Simulation summary

With transition-state theory on r2SCAN+rVV10 (no better than guessing on published processes), we obtain for the initial uptake of bis(cyclopentadienyl)ruthenium after the inhibitor acetylacetone (enol) (100 Pa; a full layer wherever it stays) on clean TiN(100) slab versus an a-Si$_{3}$N$_{4}$ slab with mixed termination (4.3 NH$_{2}$ + 4.3 NH per nm²) (at 10 Pa precursor) (remark: this method missed its lab check on sticking probabilities; first steps on ideal surfaces, not a film's selectivity; one patch of a glass that a learned potential made; the slab has a lower form; this approach missed its lab check on selectivity; uptake on TiN(100) may be too low) a decimal log of the ratio of uptake rates on TiN(100) and on Si$_{3}$N$_{4}$ at 150 °C of -36.4, a decimal log of the ratio of uptake rates on TiN(100) and on Si$_{3}$N$_{4}$ at 250 °C of -29.3 and a decimal log of the ratio of uptake rates on TiN(100) and on Si$_{3}$N$_{4}$ at 350 °C of -24.4.